Calculated properties

C3H4BN2Cl3 in P-1, triclinic / r²SCAN+rVV10 / electron mass 6° off the a-axis 1.9 m₀ / effective mass of electrons (12° from the normal to the a–c plane) 3.9 m₀ / electron effective mass at 16° from c* 8.1 m₀
RhP3O9 in P-1, triclinic / r2SCAN meta-GGA / electron effective mass at 16° from c* 5.8 m₀ / electron mass in a direction 30° away from the perpendicular to the b–c plane 10 m₀ / effective electron mass at 12° to the [1−10] direction 19 m₀
KTlH2Cl4 in I422, tetragonal / r2SCAN meta-GGA / m_n* parallel to the (001) plane 0.64 m₀ / electron effective mass m_e* along the c direction 0.59 m₀
Fe2P2O7 in P2_1/c, monoclinic / r²SCAN+U / electron mass in a direction 16° away from the perpendicular to the b–c plane 12 m₀ / electron effective mass at 16° from the c axis 19 m₀ / m_e* along b 21 m₀